{"formula": "C24H14N2O2S2", "sg": "P2_1/c", "xc": "rVV10", "enthalpy of formation [eV atom⁻¹]": -0.12}
{"formula": "La4NiPdSn8", "sg": "Cm", "xc": "DFT (PBEsol)", "enthalpy of formation [eV atom⁻¹]": -0.76}
{"formula": "RbK5P2", "sg": "P3m1", "xc": "DFT (PBEsol)", "minimum optical phonon frequency ω_min at the Γ point (imaginary modes negative) [cm^-1]": 51.49}
{"formula": "ZnHfO3", "sg": "I4/mcm", "xc": "r2SCANh", "theoretical band gap [eV]": 1.97}
{"formula": "B2 ruthenium aluminide", "case": "+1.6% biaxial strain parallel to (110), zero out-of-plane strain", "xc": "DFT (PBEsol)", "density of electronic states g(E) within roughly 0.2 eV on either side of the Fermi level [states/eV per atom]": 0.810, "mean magnitude of the group velocity on the Fermi surface [10⁵ m/s]": 5.473, "energy difference ΔE with respect to the unstrained lattice [meV per atom]": 10.56, "mean in-plane stress σ∥ (positive = tensile) [GPa]": 7.677}
{"formula": "Ti3CoS6", "sg": "R3", "case": "R3 order with 45% unlike pairs", "xc": "DFT (PBEsol)", "enthalpy of formation [eV atom⁻¹]": -1.24}
{"formula": "TiRuO3", "sg": "R3c", "xc": "DFT (PBEsol)", "V/N [Å³ per atom]": 10.0}
{"formula": "Sc4PtInAlGa", "sg": "R3m", "xc": "MACE-MPA-0 (machine-learned potential)", "remark": "without LO-TO splitting", "maximum zone-center phonon frequency (no LO-TO splitting) [cm^-1]": 254}
{"formula": "Rh3Ni", "sg": "P6_3/mmc", "xc": "DFT (PBEsol)", "V/N [Å³ per atom]": 12.9}
{"formula": "Cd3NbAu4", "sg": "P4/mmm", "xc": "PET-MAD-S 1.6 (machine-learned potential)", "minimum optical phonon frequency ω_min at the Γ point (imaginary modes negative) [cm^-1]": 30.36}
{"formula": "NbIrSi", "sg": "F-43m", "xc": "DFT-LDA", "remark": "without LO-TO splitting", "maximum zone-center phonon frequency (no LO-TO splitting) [cm^-1]": 292}
{"formula": "SrLi2Ag", "sg": "Cmcm", "xc": "DFT (PBEsol)", "V/N [Å³ per atom]": 25.3}
{"formula": "ZrTi2Pt2NiGe3", "sg": "P1", "case": "P1 order with 56% unlike pairs", "xc": "DFT (PBEsol)", "enthalpy of formation [eV atom⁻¹]": -0.86}
{"formula": "Ag5CoAl4", "sg": "P4/mmm", "case": "on the lattice of Ir5CoAl4", "xc": "r2SCAN meta-GGA", "remark": "doubtful: the cell isn't fully relaxed", "net spin moment [Bohr magnetons per atom]": 0.16}
{"formula": "YGe2", "sg": "P6/mmm", "xc": "r2SCAN meta-GGA", "lattice parameter a [Å]": 4.369, "lattice constant c [Å]": 3.913, "ρ_calc [g/cm3]": 6.011, "avg. NN distance rNN [Å]": 2.746, "minimum pair distance r_min around Y sites [Å]": 3.192, "lab value": "a = 3.935, c = 4.139 Å (AlB2 type)"}
{"formula": "SiC", "sg": "P-4m2", "xc": "PET-OMat-S (machine-learned potential)", "enthalpy of formation [eV atom⁻¹]": 0.54, "lab value": "SiC (phase not stated): formation enthalpy = -65.3 kJ/mol, or -0.338 eV/atom (298 K, marked uncertain)"}
{"formula": "RbCuSi2", "sg": "P4_2/mmc", "xc": "BEEF-vdW", "V/N [Å³ per atom]": 45.8}
{"formula": "Ba2ZnO3", "sg": "Immm", "xc": "HSE06 hybrid DFT", "longest Ba bond length in the first coordination shell [Å]": 2.833}
{"formula": "CaTiIrAl", "sg": "P-42m", "xc": "r2SCAN meta-GGA", "enthalpy of formation [eV atom⁻¹]": -0.42}
{"formula": "NbHfSTe3", "sg": "P3m1", "xc": "optPBE-vdW", "theoretical band gap [eV]": 0.00}
{"formula": "Ba3RhC3N3", "sg": "P6_3/m", "xc": "DFT (PBEsol)", "CBM effective mass [m0]": 0.73}
{"formula": "BeCuGaTe3", "sg": "Cc", "xc": "DFT (PBEsol)", "hole effective mass mh* harmonically averaged over directions [m0]": 0.220}
{"formula": "Nb2Co3Ir", "sg": "R-3m", "xc": "DFT (PBEsol)", "density of electronic states g(E) within roughly 0.2 eV on either side of the Fermi level [states/eV per atom]": 1.540}
{"formula": "Fe4ZnGa", "sg": "C2/m", "case": "uud state", "xc": "DFT (PBEsol)", "net spin moment [Bohr magnetons per atom]": 0.52}